DFT results

DFT (PBEsol) run on WRu2Pt in Amm2, -3% biaxial strain in the (001) plane finished: calculated band gap = 0.00 eV
MS2 run on Sr2SiH8 in C2/m finished: calculated band gap = 3.16 eV
HISS run on Mn2CrSnS6 in R3 finished: calculated band gap = 0.00 eV
HSEsol run on Ag2CoSnS4 in I-4 finished: calculated band gap = 1.79 eV
PBEsol0 run on Al2TeO6 in P-31m finished: calculated band gap = 4.47 eV
hybrid DFT (HSE06) run on KLu2NbO6 in P2_1/c finished: calculated band gap = 4.92 eV
hybrid DFT (HSE06) run on orthorhombic Ti3Sn, (001) biaxial strain, ε_∥ = -4.5%, ε_⊥ = 0 finished: calculated band gap = 0.00 eV
hybrid DFT (HSE06) run on 2H-copper aluminum oxide in P6_3/mmc, biaxially strained by +0.5% in the (10-10) plane finished: calculated band gap = 3.42 eV